{"compound": "rhombohedral WSiP₃", "space_group": "R3̄m", "method": "rev-vdW-DF2", "crystal density [g/cm3]": 5.63}
{"compound": "Ca2B5C7", "space_group": "Pmm2", "method": "r²SCAN", "formation energy per atom [eV per atom]": -0.25}